Simulation summary

Task: estimate the PET-OMat-S (machine-learned potential) result for Ru2SrSiP (space group I4mm).
Answer: min. optical phonon freq. at Γ (imag. as negative) 116.8 cm^-1